DFT results

formula	case	method	remark	ETS − E(separated reactants) [eV]	activation energy Ea referenced to the adsorbed state [eV]	ΔETS, inhibited minus uninhibited surface, each at its best site [eV]	energy of the adsorbed products relative to the separated reactants [eV]
a-SiO2 with a surface OH coverage of 4.1 per nm²	reaction O-H* + Ru(tmm)(CO)3 → O-Ru(CO)3(tmm·H)* (Ru(tmm)(CO)3 = tricarbonyl(trimethylenemethane)ruthenium) at a full inhibitor layer of (dimethylamino)dimethyl(3,3,3-trifluoropropyl)silane (bound by SiMe2(C2H4CF3)(NMe2) + H* → SiC5H10F3* + C2H7N; 2.1 per nm²), less one molecule per cell,, cell footprint 1.45 nm²	r2SCAN+rVV10	not checked against measurements; one patch of a glass that a learned potential made; the slab has a lower form	0.67	1.33	0.50	-0.67